A (100)-cut slab of In (ca. 8 Å thick, outermost indium exchanged for silver) was studied in GGA-PBEsol, where its mean distance to the nearest neighbour equals 2.795 Å, its height between the outermost atoms equals 5.506 Å and its distance from a replaced site to the nearest atom of the rest of the film equals 2.753 Å.

Within GGA-PBE, Ba2SnNbO6 (#123) is found to have a volume of 14.9 Å³/atom.

Within GGA-PBEsol, the (010) surface of AgCuSnSe3 (Cm) (8.3 Å film) is found to have a surface energy of 0.32 J/m2.

A (001) slab of rock-salt NaCl (#225) (5.6 Å thick layer) was studied in GGA-PBEsol, where its mean distance to the nearest neighbour equals 2.761 Å, its distance between the film's outermost nuclei equals 2.914 Å and its shortest distance between two atoms equals 2.761 Å.

Within GGA-PBEsol, a (10-10) slab of CoAl (#166) (4.6 Å thick layer) is found to have a mean distance to the nearest neighbour of 2.361 Å, a distance between the film's outermost nuclei of 3.798 Å and a shortest distance between two atoms of 2.329 Å.

A (111)-cut slab of CaCl2 (ca. 8 Å thick, outermost chlorine exchanged for bromine) was studied in r²SCAN, where its ionization energy equals 7.77 eV.

4H-SiC was studied in PBEsol+D3(BJ), where its theoretical smallest direct gap equals 3.330 eV. Measurements on SiC (3C, F-43m) find a smallest direct gap of 6.0 eV (298 K).

A (110) slab of Ni2MnFe (#123) (3.7 Å thick layer) was studied in GGA-PBE (remark: doubtful), where its net moment equals 2.04 μB/atom.